Simulation summary

## PbGeS₂ (Pmc2₁)
r2SCAN+rVV10 results
mean atomic volume: 23.1 Å3/atom

## Al₂CoMn(102) slab (P4/mmm)
RPBE results
non-dissociative N₂ adsorption energy with the RPBE functional: -0.16 eV